DFT results

DFT-r2SCAN gives an O atom (bonded to 3 Ga; 3.46 Å from the defect) at an O vacancy (charge 0; the missing O was bonded to 3 Ga; nearest metals Ga at 1.3 Å, Ga at 1.8 Å, Ga at 1.9 Å, Ga at 3.2 Å and Ga at 3.4 Å) in non-crystalline Ga2O3 (remark: such values missed their lab check; a learned potential made the glass; includes a lasting rearrangement of the glass) a ¹⁷O quadrupole coupling constant (C_Q) of 6.14 MHz and an electric field gradient asymmetry parameter of 0.26. DFT-r2SCAN predicts that an O atom (bonded to 3 In and 1 Ga; 2.68 Å from the defect) at an O vacancy holding one H (charge -1; as H on metal; the missing O was bonded to 1 In and 3 Ga; nearest metals Ga at 2.0 Å, Ga at 2.2 Å, Ga at 2.5 Å, In at 2.5 Å and In at 2.9 Å) in non-crystalline InGaZnO4 (remark: such values missed their lab check; a learned potential made the glass; metals trap two of the electrons, and in HSE06 such forms are almost never as stable as charge +1) has a ¹⁷O quadrupole coupling constant (C_Q) of 2.33 MHz and an electric field gradient asymmetry parameter of 0.39. HSE06 on r²SCAN geometries predicts that an O atom (bonded to 3 In and 1 Zn; 3.22 Å from the defect) at an O vacancy (charge +2; the missing O was bonded to 3 In and 1 Zn; nearest metals Zn at 2.1 Å, In at 2.4 Å, In at 2.6 Å, In at 2.7 Å and Zn at 2.8 Å) in amorphous In-Zn-O with In:Zn = 1:1 (remark: such values missed their lab check; a learned potential made the glass) has a ¹⁷O quadrupole coupling constant (C_Q) of -2.27 MHz. DFT-r2SCAN gives an O atom (bonded to 3 In and 1 Zn; 3.43 Å from the defect) at interstitial H (charge -1; as a hydroxyl; nearest metals Zn at 2.6 Å, In at 2.8 Å, In at 2.9 Å, In at 3.1 Å and In at 3.1 Å) in amorphous phase of In-Ga-Zn-O with 5:1:3 cation stoichiometry (remark: such values missed their lab check; a learned potential made the glass; metals trap two of the electrons, and in HSE06 such forms are almost never as stable as charge +1; includes a lasting rearrangement of the glass) a ¹⁷O quadrupole coupling constant (C_Q) of -2.26 MHz and an electric field gradient asymmetry parameter of 0.77.